Calculations on Li4GaBSb2 (space group R-3m) (1 + 1 superlattice) with PET-OMat-S (machine-learned potential) yield an E_form of 0.00 eV atom⁻¹. Calculations on ordered Sr3Sn0.5Ge0.5O (space group #51) ((2+2) SL) with PBEsol yield an E_form of -1.52 eV atom⁻¹.